DFT results

## LaNiCuGa (space group R3m), (11-20) surface, 6.3 Å film
DFT-r2SCAN results
electron work function: 3.48 eV

## ScCuSSe (space group C2/m)
DFT (LDA) results
remark: doubtful: it includes the strain energy of another functional's geometry
E_form: -1.29 eV atom⁻¹

## In5Co2Zr2Hf2 (space group P2/m), neutral Zr-on-Co antisite, pure-element reservoirs, 33-atom supercell
SevenNet-0 (machine-learned potential) results
defect formation energy: 2.24 eV

## Nb5Si3 (space group P63/mcm), substitutional Sb impurity at the Nb site (8-fold site), 1/20 substitution
DFT-PBEsol results
DOS within ~0.4 eV of EF: 0.707 states/eV per atom

## RuY3Mg7 (space group P63/mmc), substitutional Ir impurity at the Ru site, 1/4 substitution
BLYP results
DOS within ~0.4 eV of EF: 0.675 states/eV per atom

## Nb2Co7 (space group C2/m), (001) surface, 11.7 Å film
HSE03 results
largest local spin magnetic moment μ_spin: 1.938 μ_B

## Al2SrGe2O8 (11-20) surface (space group P-3), 8.0 Å thick film
DFT-r2SCAN results
ionization potential: 5.91 eV

## BiSc2Se (space group R3m), neutral Se vacancy, supercell size: 28 atoms
vdW-DF3-opt2 results
DOS within ~0.4 eV of EF: 0.682 states/eV per atom